Calculated properties

Q: What does HSE06 on r2SCAN geometries give for an O atom (bonded to 3 In and 1 Ga at 1.94 to 2.52 Å) in amorphous indium gallium zinc oxide with an atomic ratio of In:Ga:Zn = 2:1:3 (defect-free, quenched sample 5) (remark: such values missed their lab check; a learned potential made the glass)?
A: The C_Q(¹⁷O) is 3.40 MHz.